formula; space group; case; method; remark; ⁹¹Zr principal hyperfine coupling constant of smallest magnitude [MHz]; intermediate-magnitude principal value of the ⁹¹Zr hyperfine tensor [MHz]; A(⁹¹Zr) principal value (largest in magnitude) [MHz]
monoclinic ZrO2; P21/c; La on Zr's site next to a vacancy of O, charge 0, spin 1/2, on the O site with 3 Zr at a mean 2.09 Å, about C1 symmetry, nucleus: Zr with 6 O at 2.03 to 2.28 Å, with the most spin; HSE06; "hardly checked against measurements for such a metal; much of the isotropic part may be the PAW potential's error; the isotropic part is numerically unsure by about 3 MHz; the orbital term is left out, and may be large; the isotropic part lacks core polarization"; -36.6; -41.5; -82.8